Simulation summary

Task: estimate the r2SCAN+SOC result for Sc3Sb2Te in C2/m, no. 12.
Answer: density of states within about 0.2 eV of the Fermi energy 0.382 states/eV per atom

Task: estimate the SevenNet-l3i5 (machine-learned potential) result for Ga2InBAs4 in R3m, no. 160.
Answer: enthalpy of formation -0.04 eV/atom

Q: What does PET-OMat-S+D3(BJ) (machine-learned potential) give for the (11-20) surface of InGa4PAs4 in R3m (4.0 Å film)?
A: The surface energy is 0.64 J m-2.

Task: estimate the HSE result for Pt2Pd3Cu in P4/mmm.
Answer: density of states within about 0.4 eV of the Fermi energy 0.878 states/eV per atom

Q: What does r2SCAN+rVV10 give for Rh substituting for Sn in Cu2ZnSnS4 in I-4 (1 in 4)?
A: The substitution energy E_sub is 1.26 eV.

Q: What does HSE06+D3(BJ) give for a sheet of ReMoS3Te in Pm, no. 6 (5L)?
A: The calculated energy gap is 0.00 eV.

Q: What does AM05 give for a (101) slab of ZnCaBa4 in P4/mmm, no. 123 (8.0 Å thick film)?
A: The surface energy is 0.70 J m-2.

Task: estimate the r2SCAN+SOC result for an yttrium-on-scandium substitution (10-fold site) in Zn4RuSc2 in P4/nmm, no. 129 (1 out of 8).
Answer: density of states within about 0.4 eV of the Fermi energy 0.264 states/eV per atom